DFT results

Mo4Nb (R-3m, rhombohedral) was studied in HISS (remark: without LO-TO splitting), where its highest zone-center phonon equals 263 cm⁻¹.
Zn3Ag6Au2Cd (C2/m, monoclinic) was studied in HSE12s, where its calculated band gap equals 0.00 eV.
AlIr3Ti2 (P4/mmm, tetragonal) was studied in PET-OMat-S (machine-learned potential), where its bulk modulus equals 220 GPa.
InFe (P6/mmm, hexagonal) was studied in r2SCAN meta-GGA, where its density of states within about 0.2 eV of the Fermi level equals 0.541 states/eV per atom, its spin polarisation near the Fermi level equals -40.36 % and its largest spin moment on one atom equals 2.651 μB.